Computed values

r²SCAN+rVV10 predicts that fcc Au (100) on 4H SiC (10-10) has a minimum atom–atom distance between film and substrate of 2.13 Å and an interface dipole potential of 0.0136 eV.
r²SCAN+rVV10 gives cubic NaCl (100) on tetragonal Cu2HgSiTe4 (001) an ideal work of separation (W_sep) of 0.236 J m⁻², a minimum atom–atom distance between film and substrate of 2.39 Å and an interface dipole potential of -0.545 eV.
r²SCAN+rVV10 with HSE06 band edges predicts that the cubic IrP3 (100)/cubic Cu3NbSe4 (100) interface has a valence-band edge of the film above that of the substrate of 1.23 eV and a conduction-band edge of the film above that of the substrate of -0.228 eV.
r²SCAN+rVV10 with HSE06 band edges gives a cubic LaZn (110) contact on rhombohedral Cs2O (0001) (remark: this method failed a lab check: a barrier's change between two metals on one substrate) an n-SBH of 1.67 eV and a p-SBH of 0.595 eV.
r²SCAN with HSE06 band edges predicts that CdSe (10-10) covered by Bi (remark: this method failed a lab check: a barrier's change between two contacts on one III–V crystal; this method failed a lab check: a barrier's change between two nitrides or other such compounds on Si or Ge) has an n-SBH of 0.195 eV and a p-SBH of 1.22 eV.
r²SCAN+rVV10 gives BiOBr on PtO2 an areal binding energy of 13.4 meV Å⁻², an interlayer separation of 3.07 Å and an interface dipole energy of -0.0459 eV.
r²SCAN+rVV10 with HSE06 band edges gives the tetragonal MgF2 (100)/rhombohedral BiAlO3 (11-20) interface a valence-band edge of the film above that of the substrate of -3.32 eV and a conduction-band edge of the film above that of the substrate of 2.63 eV.
r2SCAN predicts that β-ZrSi in #63 has an energy liberated by reaction with solid Al of 0.05 eV per Al atom and a weight gain in the first step of aluminum uptake of 33.9 %.
r²SCAN+rVV10 predicts that monoclinic V2O5 (001) on orthorhombic CrSBr (001) has an ideal work of separation (W_sep) of 0.160 J m⁻², a minimum atom–atom distance between film and substrate of 3.06 Å and an interface dipole potential of 0.898 eV.
r2SCAN gives the interface between copper and ruthenium an interfacial energy of 1.05 J m⁻² and a W_sep of 3.36 J m⁻².
r2SCAN gives K3W4O12 in Im-3m a total magnetic moment per atom of 0.00 μB per atom.
r²SCAN+rVV10 gives Bi3 Sc4 Te1 in #65 an atomic volume of 26.4 Å³ per atom.
r2SCAN predicts that Hf1 Ti2 W1 in #216 has a max. atomic moment of 1.04 μ_B, a μ_0M_s of 0.25 T and an unsigned degree of spin polarisation at E_F of 28 %.
r²SCAN+rVV10 predicts that cubic NaF (100) on hexagonal ZnO (10-10) has an ideal work of separation (W_sep) of 0.604 J m⁻², a minimum atom–atom distance between film and substrate of 2.12 Å and an interface dipole potential of -1.82 eV.
r²SCAN+rVV10 gives α-Ti3AlC2 (0001) on cubic GaAs (111)B (remark: this method failed a lab check: work of separation) an ideal work of separation (W_sep) of 3.72 J m⁻².
r²SCAN+rVV10 gives antifluorite Li2O (111) on orthorhombic SrZnO2 (100), fit 2 an ideal work of separation (W_sep) of 1.21 J m⁻², a minimum atom–atom distance between film and substrate of 1.85 Å and an interface dipole potential of -0.225 eV.
r²SCAN+rVV10 with HSE06 band edges gives the cubic NaCl (100)/trigonal Si3N4 (10-10) interface, fit 2 a valence-band edge of the film above that of the substrate of -1.69 eV and a conduction-band edge of the film above that of the substrate of -1.15 eV.
HSE06 with spin–orbit coupling gives the Ga0.5625Al0.4375N/AlN heterojunction grown on AlN(10−10) (remark: this method failed a lab check: barrier for holes) a valence-band edge of the first layer above that of the second layer of 0.528 eV.
r²SCAN+rVV10 with HSE06 band edges gives Fm-3m KI(100) on Fm-3m BaTe(100) a valence-band edge of the film above that of the substrate of -1.99 eV and a conduction-band edge of the film above that of the substrate of 0.681 eV.
r2SCAN predicts that Ge1 Ti2 in #189 has a heat of formation of -0.67 eV/atom.
r²SCAN+rVV10 with HSE06 band edges predicts that the tetragonal SnO2 (110)/cubic Si (110) interface has a valence-band edge of the film above that of the substrate of -2.92 eV and a conduction-band edge of the film above that of the substrate of -1.18 eV.
HSE06 with spin–orbit coupling predicts that InAs/In0.1875Al0.8125As0.1875Sb0.8125 on In0.875Al0.125As(001) has a conduction-band edge of the second layer above that of the first layer of 1.29 eV, a valence-band edge of the first layer above that of the second layer of -0.257 eV, a calculated energy gap of the first layer of 0.308 eV and a calculated energy gap of the second layer of 1.35 eV.
r²SCAN+rVV10 gives cubic SrCl2 (111) on rhombohedral Fe2O3 (0001) an ideal work of separation (W_sep) of 0.973 J m⁻², a minimum atom–atom distance between film and substrate of 2.24 Å and an interface dipole potential of 2.02 eV.
r²SCAN+rVV10 with HSE06 band edges gives P21/c SrNb2O6(010) on Fm-3m PbSe(110) a valence-band edge of the film above that of the substrate of -3.53 eV and a conduction-band edge of the film above that of the substrate of 0.668 eV.
PBEsol gives Cu1 Ga1 O4 Zn2 in #31 an atomic volume of 11.7 Å³ per atom.
HSE06 with spin–orbit coupling predicts that the GaSb0.6875As0.3125/Al0.875Ga0.125As0.75Sb0.25 heterojunction grown on In0.25Ga0.75As(001) has a conduction-band edge of the second layer above that of the first layer of -0.00150 eV, a valence-band edge of the first layer above that of the second layer of 0.885 eV, a calculated energy gap of the first layer of 0.727 eV and a calculated energy gap of the second layer of 1.61 eV.
r²SCAN+rVV10 predicts that perovskite GdScO3 (001) on cubic CdTe (110) has an ideal work of separation (W_sep) of 0.626 J m⁻², a minimum atom–atom distance between film and substrate of 2.22 Å and an interface dipole potential of -0.743 eV.
r2SCAN predicts that Ru6 Si5 Ti1(001) surface in #65 has a surface formation energy of 2.10 J m⁻².
r²SCAN+rVV10 with HSE06 band edges predicts that a body-centered tetragonal In (101) contact on cubic CsPbCl3 (110), fit 3 (remark: this method failed a lab check: a barrier's change between two metals on one substrate) has a p-SBH of 1.41 eV.
r²SCAN+rVV10 gives tetragonal SnO2 (100) on trigonal HfS2 (0001), fit 2 an ideal work of separation (W_sep) of 0.282 J m⁻², a minimum atom–atom distance between film and substrate of 3.05 Å and an interface dipole potential of 0.352 eV.
r²SCAN with HSE06 band edges predicts that Na on Ga2AsSb(110) (remark: this method failed a lab check: a barrier's change between two contacts on one III–V crystal; this method failed a lab check: a barrier's change between two nitrides or other such compounds on Si or Ge) has an n-SBH of -0.0503 eV and a p-SBH of 0.462 eV.
r²SCAN+rVV10 with HSE06 band edges gives the cubic LiCl (100)/tetragonal HgCdTe2 (100) [zincblende (110)] interface a valence-band edge of the film above that of the substrate of -2.58 eV and a conduction-band edge of the film above that of the substrate of 4.88 eV.